DFT results

At the vdW-DF-cx level, rocksalt InAs shows a density of states within about 0.2 eV of the Fermi energy of 0.602 states/eV per atom and a mean carrier speed at the Fermi energy of 8.072 10⁵ m/s.
At the HSE level, an aluminum-for-carbon substitution in CSiO4 [P21, monoclinic] (1 in 4) shows a calculated largest gap near E_F of 7.133 eV, a calculated HOMO-LUMO gap of 0.567 eV, a M_tot per cell of 1 Bohr magnetons and a maximum atom-resolved spin moment of 0.312 Bohr magnetons.
At the PET-OMat-S+D3(BJ) (machine-learned potential) level, ordered GaTe0.5Se0.5 [Pnma, orthorhombic] shows a formation energy per atom of -0.42 eV atom⁻¹.
According to DFT-LDA, a copper-for-molybdenum substitution in MoIr3 [P63/mmc, hexagonal] (1 in 6) (remark: doubtful: it includes the strain energy of another functional's geometry) has a substitution energy of 1.71 eV.